{"compound": "triclinic CuSeO3", "space_group": "P-1", "system": "P = 4 GPa", "experiment": "CuSeO3 (phase not stated) at ambient pressure: band gap = 3.9 eV", "method": "rVV10", "remark": "not the ground state", "calculated band gap [eV]": 0.15}